| compound | space group | method | remark | result |
|---|---|---|---|---|
| Cu2As | Fm-3m | r2SCAN meta-GGA | doubtful: two programs disagree under PBEsol | mean coefficient of linear thermal expansion at T = 300 K 16.38 10⁻⁶/K; Grüneisen parameter at 300 K 2.065 |
| LaCo2Ga2B | P4/mmm | AM05 | doubtful: it includes the strain energy of another functional's geometry | heat of formation -0.48 eV/atom |